DFT results

| Crystal | Space group | Functional | Remark | me* [mₑ] |
|---|---|---|---|---|
| LiZrIrSn | F-43m | DFT (PBEsol) | - | 0.53 |
| monoclinic Zn2CaPI3 | No. 6 | DFT (LDA) | doubtful | 0.43 |
| tetragonal SnMgRb2Se4 | No. 82 | r²SCAN+D3(BJ)-ATM | - | 0.37 |
| tetragonal ZnCs2Cl4 | No. 139 | PBEsol+D3(BJ) | - | 0.53 |